Computed values

Calculations on the (Li_Al–Li_Al) defect complex in aluminium nitride (charge -1, spin 1/2, about C1 symmetry, nucleus: Al with 4 N at 1.86 to 1.95 Å, 1.95 Å from the atom with the most spin) with r2SCAN on HSE06 geometries (remark: the ground state is unsure) yield a quadrupole coupling eQVzz/h of ²⁷Al of 7.73 MHz and a net spin on the atom (in its Voronoi cell) of 0.005 electrons.